First-principles data

1. beta-Si3N4 (P63/m), interstitial N, charge 0, spin 1/2, about Cs symmetry: PBEsol on HSE06 geometries net spin on all the N atoms 0.92 electrons, net spin on all the Si atoms 0.08 electrons
2. diamond cubic elemental silicon (Fd-3m, no. 227), defect pair of Sb at a substitutional site and a N interstitial defect, charge +1, spin 1/2, about Cs symmetry: r2SCAN on HSE06 geometries (remark: sensitive to the k-mesh) net spin on all the N atoms 0.02 electrons, net spin on all the Sb atoms 0.04 electrons, net spin on all the Si atoms 0.94 electrons
3. rutile tin(IV) oxide (P4_2/mnm, no. 136), N-for-O substitution, charge +3, spin 1, about C1 symmetry: DD-PBE0 on HSE06 geometries (remark: this charge is never the stable one) net spin on all the N atoms 1.25 electrons, net spin on all the O atoms 0.70 electrons, net spin on all the Sn atoms 0.05 electrons
4. Si2N2O (Cmc21), vacancy of N, charge +2, spin 1/2, about C1 symmetry: PBEsol on HSE06 geometries (remark: this charge is never the stable one) net spin on all the N atoms 0.27 electrons, net spin on all the O atoms 0.10 electrons, net spin on all the Si atoms 0.63 electrons
5. bixbyite yttrium sesquioxide, N-for-O substitution, charge +2, spin 1/2, about C1 symmetry: DFT-HSE06 net spin on all the N atoms 0.70 electrons, net spin on all the O atoms 0.26 electrons, net spin on all the Y atoms 0.04 electrons
6. alpha-quartz silicon(IV) oxide (P3_221, no. 154), N-for-O substitution, charge +1, spin 1, about C1 symmetry: DD-PBE0 on HSE06 geometries (remark: HSE06, which gave the structure, may spread the hole too far) net spin on all the N atoms 1.82 electrons, net spin on all the O atoms 0.18 electrons, net spin on all the Si atoms -0.01 electrons
7. monoclinic zirconium(IV) oxide, N interstitial defect, charge +2, spin 1/2, about C1 symmetry: DFT-HSE06 net spin on all the N atoms 0.67 electrons, net spin on all the O atoms 0.32 electrons, net spin on all the Zr atoms 0.01 electrons
8. wurtzite zinc monoxide, defect pair of a N-for-O substitution and an O monovacancy, charge 0, spin 1/2, about Cs symmetry: r2SCAN on HSE06 geometries (remark: this charge is never the stable one) net spin on all the N atoms 0.08 electrons, net spin on all the O atoms 0.33 electrons, net spin on all the Zn atoms 0.59 electrons